| Crystal | Space group | Case | Functional | Remark | Result |
|---|---|---|---|---|---|
| Pd2Si | P-62m | interstitial O, most stable site, O next to 2 Si, host Si displaced off the lattice sites | r2SCAN | - | O vibrational energy ħω (lowest of three modes, frozen host lattice) 21 meV; ħω_2 of O in the frozen host (ω1 ≤ ω2 ≤ ω3) 23 meV; highest of the three localised-mode energies of oxygen (frozen host) 90 meV |
| Ru | P63/mmc | O migration by the interstitial mechanism, at the highest saddle for diffusion along [001], O next to 3 Ru | r2SCAN | - | lower vibrational energy ħω of O perpendicular to the migration path (host atoms fixed) 93 meV; higher vibrational energy ħω of O perpendicular to the migration path (host atoms fixed) 93 meV |
| Ti2AlC | P63/mmc | interstitial O, most stable site, O next to 3 Al and 2 Ti | r2SCAN | - | O vibrational energy ħω (lowest of three modes, frozen host lattice) 44 meV; ħω_2 of O in the frozen host (ω1 ≤ ω2 ≤ ω3) 54 meV; highest of the three localised-mode energies of oxygen (frozen host) 54 meV |
| IrAl | Pm-3m | O migration by the interstitial mechanism, at the highest saddle for diffusion in three dimensions, O next to 2 Al and 1 Ir | r2SCAN | the real crystal is probably full of vacancies, unlike this ideal one | lower vibrational energy ħω of O perpendicular to the migration path (host atoms fixed) 58 meV; higher vibrational energy ħω of O perpendicular to the migration path (host atoms fixed) 99 meV |
| TaN | P-62m | oxygen hopping between interstitial positions, via kick-out of N by O, at the rate-limiting saddle point for 3D diffusion, O coordinated by 4 Ta and 2 N, host N off-lattice | r2SCAN | - | lower vibrational energy ħω of O perpendicular to the migration path (host atoms fixed) 71 meV; higher vibrational energy ħω of O perpendicular to the migration path (host atoms fixed) 86 meV |